Computed values

| Compound | System | Method | Remark | Bond length Co-H [Å] | Shortest bond length Co-Co [Å] | Longest bond length Co-Co [Å] | Bond length Co-Si (to the adsorbate) [Å] |
|---|---|---|---|---|---|---|---|
| adsorbate-free Co (0001) facet | surface Co atom (bonded to H and 9 Co, and to Si of the adsorbate; 0.1 Å above the adsorbate-free surface's top heavy atom; one of 3 alike) beside reacted SiH3(NiPr2) (split into C6H15NSi (on Co) and 2 × H (on Co)), adsorption density 1.19 nm⁻² | r²SCAN+rVV10 | other products may be lower | 1.66 | 2.43 | 2.60 | 2.20 |